Simulation summary

SrTiO3 (R3m)
functional: DFT (PBEsol)
energy of formation: -3.28 eV/atom
experimental value: SrTiO3 (Pm-3m): formation enthalpy -1672.4 kJ/mol (298 K)